DFT results

Task: estimate the r2SCAN result for MgIr2Al (P4/mmm).
Answer: resistivity at 300 K of a square wire 8 nm wide in r2SCAN 9.1 μΩ cm

Task: estimate the r2SCAN result for ScBC (P-6m2).
Answer: resistivity at 300 K of a square wire 8 nm wide in r2SCAN 21.8 μΩ cm

Task: estimate the r2SCAN result for LaIr2GeSi (I4mm).
Answer: resistivity at 300 K of a square wire 8 nm wide in r2SCAN 17.7 μΩ cm

Task: estimate the r2SCAN result for LiPt2Be (P4/mmm).
Answer: resistivity at 300 K of a square wire 8 nm wide in r2SCAN 13.3 μΩ cm

Q: What does r2SCAN give for La3AlCl3 (Pm-3m)?
A: The resistivity at 300 K of a square wire 8 nm wide in r2SCAN is 87.3 μΩ cm.

Task: estimate the r2SCAN result for Ni2CuBe2Si (P-3m1).
Answer: resistivity at 300 K of a square wire 8 nm wide in r2SCAN 15.5 μΩ cm

Q: What does r2SCAN give for Zr2GeSb3 (P-4m2)?
A: The resistivity at 300 K of a square wire 8 nm wide in r2SCAN is 50.8 μΩ cm.

Task: estimate the r2SCAN result for Ti2BeAlB (Amm2).
Answer: resistivity at 300 K of a square wire 8 nm wide in r2SCAN 26.7 μΩ cm

Task: estimate the r2SCAN result for Be2Zn2P3 (R-3m).
Answer: resistivity at 300 K of a square wire 8 nm wide in r2SCAN 34.3 μΩ cm

Q: What does r2SCAN give for ThB6 (Pm-3m)?
A: The resistivity at 300 K of a square wire 8 nm wide in r2SCAN is 20.4 μΩ cm.

Task: estimate the r2SCAN result for BaIn4 (I4/mmm).
Answer: resistivity at 300 K of a square wire 8 nm wide in r2SCAN 54.9 μΩ cm

Task: estimate the r2SCAN result for LuMgIn2 (P4/mmm).
Answer: resistivity at 300 K of a square wire 8 nm wide in r2SCAN 25.7 μΩ cm

Task: estimate the r2SCAN result for YBeAl3 (I4mm).
Answer: resistivity at 300 K of a square wire 8 nm wide in r2SCAN 54.1 μΩ cm

Task: estimate the r2SCAN result for CaThGa4 (P6/mmm).
Answer: resistivity at 300 K of a square wire 8 nm wide in r2SCAN 68.3 μΩ cm

Task: estimate the r2SCAN result for KCu2Te2 (I4/mmm).
Answer: resistivity at 300 K of a square wire 8 nm wide in r2SCAN 35.1 μΩ cm

Q: What does r2SCAN give for MgPt2Be (P4/mmm)?
A: The resistivity at 300 K of a square wire 8 nm wide in r2SCAN is 13.9 μΩ cm.